With PBE, we obtain for Ce1 Rh1 in Pm$\bar{3}$m a max. atomic moment of 0.51 μ_B, a magnetisation μ$_{0M}$ of 0.15 T, a magnitude of the spin polarisation of the Fermi-level density of states of 68 % and an energy advantage of parallel spin alignment over the best alternative arrangement of 7 meV per magnetic atom.
Calculations on C2 Mg1 N2 Ni1 in R$\bar{3}$m with r2SCAN (remark: the magnetic order is undecided) yield a max. atomic moment of 0.33 μ_B, a magnetisation μ$_{0M}$ of 0.04 T, a magnitude of the spin polarisation of the Fermi-level density of states of 9 % and an energy advantage of parallel spin alignment over the best alternative arrangement of 1 meV per magnetic atom.
Calculations on F6 Fe1 Pd1 in C2/c with r²SCAN+U yield a max. atomic moment of 4.01 μ_B, a magnetisation μ$_{0M}$ of 0.00 T and an energy advantage of parallel spin alignment over the best alternative arrangement of -18 meV per magnetic atom.
Calculations on B2 Mn1 Na1 O5 in P$\bar{1}$ with r²SCAN+U yield a max. atomic moment of 3.34 μ_B, a magnetisation μ$_{0M}$ of 0.50 T and an energy advantage of parallel spin alignment over the best alternative arrangement of 1 meV per magnetic atom.
Calculations on Cd9 Cl26 Li1 Ti4 in R3 with r²SCAN+U+rVV10 (remark: the magnetic order is undecided) yield a max. atomic moment of 1.60 μ_B, a magnetisation μ$_{0M}$ of 0.05 T, a magnitude of the spin polarisation of the Fermi-level density of states of 27 % and an energy advantage of parallel spin alignment over the best alternative arrangement of -2 meV per magnetic atom.
Calculations on F7 Ni1 Rh1 in P$\bar{1}$ with r²SCAN+U (remark: the magnetic order is undecided) yield a max. atomic moment of 1.63 μ_B, a magnetisation μ$_{0M}$ of 0.00 T, a magnitude of the spin polarisation of the Fermi-level density of states of 100 % and an energy advantage of parallel spin alignment over the best alternative arrangement of -4 meV per magnetic atom.
Calculations on F3 Ni1 in P312 with r2SCAN yield a max. atomic moment of 1.61 μ_B, a magnetisation μ$_{0M}$ of 0.00 T and an energy advantage of parallel spin alignment over the best alternative arrangement of -28 meV per magnetic atom.
Calculations on F4 Mo1 in Im$\bar{3}$m with r²SCAN+U yield a max. atomic moment of 1.23 μ_B, a magnetisation μ$_{0M}$ of 0.00 T and an energy advantage of parallel spin alignment over the best alternative arrangement of -45.1 meV per magnetic atom.
Calculations on Mn2FeGe in F-43m with r2SCAN yield a max. atomic moment of 3.26 μ_B, a magnetisation μ$_{0M}$ of 0.00 T, a magnitude of the spin polarisation of the Fermi-level density of states of 0.0 % and an energy advantage of parallel spin alignment over the best alternative arrangement of -149 meV per magnetic atom.
With r2SCAN, we obtain for Fe3 Ni1 P4 in Pm a max. atomic moment of 1.34 μ_B, a magnetisation μ$_{0M}$ of 0.20 T, a magnitude of the spin polarisation of the Fermi-level density of states of 30 % and an energy advantage of parallel spin alignment over the best alternative arrangement of -12 meV per magnetic atom.
Calculations on NaAg2F6 in P1 with r2SCAN yield a max. atomic moment of 0.27 μ_B, a magnetisation μ$_{0M}$ of 0.03 T, a magnitude of the spin polarisation of the Fermi-level density of states of 17 % and an energy advantage of parallel spin alignment over the best alternative arrangement of 9 meV per magnetic atom.
With r²SCAN+U, we obtain for Ba2 Li1 Ni1 O4 in I$\bar{4}$ a max. atomic moment of 1.88 μ_B, a magnetisation μ$_{0M}$ of 0.29 T and an energy advantage of parallel spin alignment over the best alternative arrangement of 5 meV per magnetic atom.
With r2SCAN, we obtain for Be4 Cr1 Fe1 in P$\bar{3}$m1 a max. atomic moment of 2.48 μ_B, a magnetisation μ$_{0M}$ of 0.00 T, a magnitude of the spin polarisation of the Fermi-level density of states of 0.0 % and an energy advantage of parallel spin alignment over the best alternative arrangement of -89 meV per magnetic atom.
Calculations on Co7 Hf6 Ta4 in I4/mmm with r2SCAN yield a max. atomic moment of 1.51 μ_B, a magnetisation μ$_{0M}$ of 0.00 T, a magnitude of the spin polarisation of the Fermi-level density of states of 0.0 % and an energy advantage of parallel spin alignment over the best alternative arrangement of -1 meV per magnetic atom.
With r²SCAN+U, we obtain for Cl6 Ni1 Pt1 in R$\bar{3}$ (remark: the magnetic order is undecided) a max. atomic moment of 1.66 μ_B, a magnetisation μ$_{0M}$ of 0.14 T and an energy advantage of parallel spin alignment over the best alternative arrangement of 0.0 meV per magnetic atom.
Calculations on Co9 La6 Mn4 Sb1 in I4/mcm with r2SCAN yield a max. atomic moment of 3.54 μ_B, a magnetisation μ$_{0M}$ of 0.00 T, a magnitude of the spin polarisation of the Fermi-level density of states of 0.0 % and an energy advantage of parallel spin alignment over the best alternative arrangement of -7.1 meV per magnetic atom.